When C<sub>O</sub>–Y<sub>Hf</sub> in monoclinic HfO<sub>2</sub> (charge 0, spin 1/2, on the O site with 3 Hf at a mean 2.08 Å, about C1 symmetry, nucleus: Hf with 6 O at 2.07 to 2.27 Å and 1 C at 2.23 Å, 2.23 Å from the atom with the most spin) is calculated with PBEsol on HSE06 geometries, the Voronoi atomic spin population ρ is 0.019 electrons.